Simulation summary

α-cristobalite SiO2(101) with 4.9 single silanols per nm², band of the Si-O stretch of O bonded to C and Si (mixed with the symmetric Si-C stretch of CH3 bonded to Si; one mode per cell) at the reacting site after the step O-H* + SiMe3(OEt) → O-SiMe2(OEt)* + CH4, 1.6 nm² cell
functional: r²SCAN+rVV10
remark: such values missed their lab check in r2SCAN+rVV10; the product may have lower forms
ω_harm: 744 1/cm
harmonic frequency of the deuterated isotopologue (D replacing H): 634 1/cm